Simulation summary

formula, case, theory, remark, result
gaseous Mo(O2CH)2⁻, "sextet, rearranged, anion of: bis(formato)molybdenum", ωB97X-D3(BJ), a ground state's spin is unsure, zero-point energy correction 1.236 eV
gaseous hmds⁺, "singlet, rearranged, cation of: bis(trimethylsilyl)aminyl radical", ωB97X-D3(BJ), -, zero-point energy correction 6.338 eV
gaseous MoCp2(OH), name: bis(cyclopentadienyl)(hydroxo)molybdenum, ωB97X-D3(BJ), -, zero-point energy correction 5.006 eV
gaseous Si(OtBu)⁺, "singlet, cation of: (tert-butoxo)silicon", ωB97X-D3(BJ), -, zero-point energy correction 3.459 eV
gaseous SiMe2(NCO)⁻, "singlet, anion of: (isocyanato)dimethylsilicon", ωB97X-D3(BJ), -, zero-point energy correction 2.337 eV
gaseous BeMe⁻, "singlet, anion of: methylberyllium", ωB97X-D3(BJ), -, zero-point energy correction 0.924 eV; min. harmonic vib. freq. 506 cm⁻¹; highest harmonic vibrational frequency 3054 cm⁻¹
gaseous HfCp(OH)2⁻, "singlet, anion of: (cyclopentadienyl)dihydroxohafnium", ωB97X-D3(BJ), -, zero-point energy correction 2.907 eV
gaseous CoI(CO)2⁺, "quartet, cation of: dicarbonyliodocobalt", ωB97X-D3(BJ), a ground state's spin is unsure, zero-point energy correction 0.426 eV; min. harmonic vib. freq. 44 cm⁻¹; highest harmonic vibrational frequency 2326 cm⁻¹
gaseous RhH(PF3)3⁻, "doublet, anion of: hydridotris(trifluorophosphine)rhodium", ωB97X-D3(BJ), -, zero-point energy correction 1.007 eV
gaseous WH3, name: tungsten trihydride, ωB97X-D3(BJ), -, zero-point energy correction 0.479 eV
gaseous InEt(hmds)⁻, "singlet, anion of: (bis(trimethylsilyl)amido)(ethyl)indium", ωB97X-D3(BJ), -, zero-point energy correction 7.940 eV
gaseous ZrI2, name: zirconium diiodide, ωB97X-D3(BJ), -, zero-point energy correction 0.030 eV